Simulation summary

Formula & Space group & Case & Method & Remark & Result \\
\hline
bare, unpassivated ($\bar{1}$11) surface of the monoclinic polymorph of HfO$_2$ & - & Si atom (bonded to 3 H and Si) of intact adsorbed Si2H6, 0.76 nm⁻² coverage & r²SCAN on r²SCAN+rVV10 geometries & at best metastable, as a reacted form is lower & ground-state partial charge on Si from Bader analysis 1.60 e; QTAIM charge of Si in the presence of the core hole, including the hole's charge 0.92 e; Bader electrons gained by the adsorbate upon core-hole creation (overestimates the charge transfer) 0.22 \\
SiH$_2$I$_2$ adsorbate on the NiSi(111) slab with mixed Ni–Si termination and a pre-existing Cl adlayer of 6.9 atoms/nm² & - & supercell area of 1.16 nm² & r²SCAN+rVV10//rev-vdW-DF2 & the same calculation in rev-vdW-DF2 missed its lab check on clean surfaces; it may split as it lands; an adsorbed state may be short-lived; it binds differently on the clean surface & change in adsorption energy relative to the clean surface (positive = weaker binding) 0.24 eV \\
the aqueous cleavage of the Si-N bond of Si(NH2)3-NH2 (a cluster model of silicon nitride) by OH⁻ & - & 1 further explicit water, etchant at 1 mol/L, associative path & LC-ωPBE-D3(BJ)/SMD//B3LYP-D4 & this method missed its lab check; in ωB97M-V/SMD it lies below a neighboring minimum, so is no barrier from that side; with so few waters the separated reactants lie too high, so the etchant seems too reactive & TS2 free energy referenced to the free reactants (H-transfer step, T = 25 °C) 35.7 kJ mol⁻¹ \\
Si dangling-bond defect with O_3 back-bonding near the interface of nitrided SiO$_2$ on Si$_{0.75}$Ge$_{0.25}$(110) under strain to Si & - & 6.1 Å into the amorphous SiO2 from interface 1, total charge 0, reaction: Si• + HF → Si-F + H & LC-ωPBE + transition-state theory with a kT/h prefactor & one path at one site in one model; the released atom ends up bonded, not free; not checked against measurements & zero-point-corrected log10 of the reverse reaction rate in s⁻¹ at 125 °C -19.2; zero-point-corrected log10 of the reverse reaction rate in s⁻¹ at 400 °C -5.8 \\
amorphous oxide of In and Ga in the atomic ratio 1:1 & - & H atom (neighbours Ga at 1.62 Å (which has 4 O), In at 2.04 Å (5 O); nearest O at 2.41 and 2.42 Å) at interstitial H (charge -1; as H on metal; nearest metals Ga at 1.6 Å, In at 2.0 Å, Ga at 2.7 Å, In at 2.7 Å and Ga at 3.3 Å) & HSE06 on r²SCAN geometries & such values missed their lab check, which had only other elements; a learned potential made the glass; usually not the lowest form at this charge & quadrupolar coupling C_Q(²H) 0.082 MHz; EFG tensor asymmetry 0.14 \\
ZrN & Fm-3m & free-standing 1.07 nm diameter [110] nanowire, 24 atoms per repeat, as Zr12N12, in a competing nonmagnetic state & PBEsol on rescaled r²SCAN geometries & - & energy per 24-atom cell above the magnetic state with local moments of up to 0.3 μB totaling 0.02 μB 0.019 eV \\
diamond (Fd-3m) with Sb_C defects at a concentration of 5.5×10²¹ cm⁻³ (site fraction 3.12%) & - & neutral dopants in a periodic supercell, undoped r2SCAN lattice parameters, without SOC & r2SCAN & not checked against measurements & E$_F$ − E$_{CBM}$ of the pure host at equal electron concentration with a homogeneous compensating background charge 0.643 eV \\
InN (P63mc) with Si on 1.39% of the In sites (4.5×10²⁰ cm⁻³) & - & periodic array of neutral dopants, at the undoped r2SCAN lattice, no spin-orbit coupling & r2SCAN & not checked against measurements & ΔE$_{VBM}$ (doped minus undoped, host cores aligned) -0.025 eV; retained spectral weight at the valence band maximum (VBM) 96 %; fraction of the valence band edge state on silicon 0.1 % \\